1. PON (space group I212121), temperature: 300: HSE lattice thermal conductivity along c at 300 K by the Boltzmann equation in HSE06 46.83 W/(m K)
2. rhombohedral NaHf3Pt3CuSn2Sb2 (space group R3m), temperature: 300: HSE lattice thermal conductivity along c at 300 K by the Boltzmann equation in HSE06 2.48 W/(m K)
3. tetragonal ordered Sn0.25Ge0.5Si0.25 (space group I-42d), temperature: 300: HSE lattice thermal conductivity along c at 300 K by the Boltzmann equation in HSE06 27.11 W/(m K), rise in the lattice thermal conductivity in HSE06 at 300 K with one isotope of each element 14.4 %
4. cubic BeGaB (space group F-43m), temperature: 300: HSE lattice thermal conductivity along c at 300 K by the Boltzmann equation in HSE06 19.92 W/(m K)